Calculated properties

According to GGA-PBEsol, a (10-10) slab of GaN (approximately 8 Å thick, with B on the outermost Ga sites) has a mean nearest-neighbour distance of 1.723 angstrom, a height difference Δz between the highest and lowest atoms of 5.676 angstrom and a substituent–host nearest-neighbor distance in the film of 1.391 angstrom.
According to GGA-PBE, the (010) face of PtPdCu₂ (space group C2/m, no. 12) (6.8 Å thick film) has a mean nearest-neighbour distance of 2.588 angstrom, a slab thickness d between the centres of the outermost atoms of 5.427 angstrom and a minimum atomic pair distance r_min of 2.552 angstrom.
At the rev-vdW-DF2 level, a 2D sheet of Pt₃S₂Se₄ (space group C2/m, no. 12) (2L) shows a mean nearest-neighbour distance of 2.455 angstrom, a height difference Δz between the highest and lowest atoms of 8.098 angstrom and a mean layer spacing of 5.212 angstrom.
At the GGA-PBEsol level, the (100) face of ZrSiO₄ (space group I-4m2, no. 119) (9.3 Å thick film) shows a mean nearest-neighbour distance of 1.812 angstrom, a slab thickness d between the centres of the outermost atoms of 8.255 angstrom and a minimum atomic pair distance r_min of 1.642 angstrom.
According to GGA-PBEsol, the (010) surface of GaNbO4 (space group Cmmm) (13.4 Å film) has a mean nearest-neighbour distance of 1.941 angstrom, a slab thickness d between the centres of the outermost atoms of 12.73 angstrom and a minimum atomic pair distance r_min of 1.905 angstrom.
According to GGA-PBE, the (110) surface of YScN2 (space group P4/mmm) (21.3 Å film) has a mean nearest-neighbour distance of 2.300 angstrom, a slab thickness d between the centres of the outermost atoms of 19.04 angstrom and a minimum atomic pair distance r_min of 2.141 angstrom.
According to GGA-PBEsol, the (11-20) face of GaAlAsSb (space group P3m1, no. 156) (8.3 Å thick film) has a mean nearest-neighbour distance of 2.482 angstrom, a slab thickness d between the centres of the outermost atoms of 7.119 angstrom and a minimum atomic pair distance r_min of 2.411 angstrom.
At the r²SCAN level, the (110) face of WNi (space group P4/mmm, no. 123) (3.7 Å thick film) shows a mean nearest-neighbour distance of 2.445 angstrom, a slab thickness d between the centres of the outermost atoms of 1.661 angstrom and a minimum atomic pair distance r_min of 2.432 angstrom.
According to GGA-PBE, the (110) surface of TlIn (space group Imma) (5.6 Å film) has a mean nearest-neighbour distance of 3.292 angstrom, a slab thickness d between the centres of the outermost atoms of 3.767 angstrom and a minimum atomic pair distance r_min of 3.167 angstrom.
At the GGA-PBE level, the (100) face of NaAu₂CdGe₂ (space group Imm2, no. 44) (4.3 Å thick film) shows a mean nearest-neighbour distance of 2.650 angstrom, a slab thickness d between the centres of the outermost atoms of 3.650 angstrom and a minimum atomic pair distance r_min of 2.512 angstrom.
According to GGA-PBEsol, the (100) surface of beta-tin-type InSb (space group I-4m2) (5.8 Å film) has a mean nearest-neighbour distance of 3.041 angstrom, a slab thickness d between the centres of the outermost atoms of 3.594 angstrom and a minimum atomic pair distance r_min of 3.041 angstrom.
According to GGA-PBEsol, the (11-20) face of NiP₂O₆ (space group P-31m, no. 162) (6.7 Å thick film) (remark: not the ground state) has a mean nearest-neighbour distance of 1.662 angstrom, a slab thickness d between the centres of the outermost atoms of 6.619 angstrom and a minimum atomic pair distance r_min of 1.557 angstrom.
At the GGA-PBE level, the (10-10) face of NiFe (space group R-3m, no. 166) (4.4 Å thick film) shows a mean nearest-neighbour distance of 2.413 angstrom, a slab thickness d between the centres of the outermost atoms of 3.362 angstrom and a minimum atomic pair distance r_min of 2.364 angstrom.
At the GGA-PBE level, the (11-20) face of Sr₂NF (space group R-3m, no. 166) (7.6 Å thick film) shows a mean nearest-neighbour distance of 2.445 angstrom, a slab thickness d between the centres of the outermost atoms of 5.601 angstrom and a minimum atomic pair distance r_min of 2.408 angstrom.
At the GGA-PBEsol level, the (111) face of vacancy-ordered double perovskite Cs₂SnBr₆ (space group Fm-3m, no. 225) (18.7 Å thick film) shows a mean nearest-neighbour distance of 2.877 angstrom, a slab thickness d between the centres of the outermost atoms of 15.52 angstrom and a minimum atomic pair distance r_min of 2.613 angstrom.
At the GGA-PBE level, the (11-20) surface of FePd (space group R-3m) (6.8 Å film) shows a mean nearest-neighbour distance of 2.572 angstrom, a slab thickness d between the centres of the outermost atoms of 5.431 angstrom and a minimum atomic pair distance r_min of 2.460 angstrom.